{"compound": "FrAl(NH2)4", "space_group": "P4/n", "method": "r2SCAN+rVV10", "distance between the nearest nitrogen and hydrogen atoms [Å]": 1.01, "distance between the nearest aluminum and nitrogen atoms [Å]": 1.85, "distance between the nearest francium and nitrogen atoms [Å]": 3.45}
{"compound": "In2Sn2S5", "space_group": "C2/m, #12", "method": "r2SCAN+rVV10", "distance between the nearest indium and sulfur atoms [Å]": 2.41, "distance between the nearest tin and sulfur atoms [Å]": 2.68}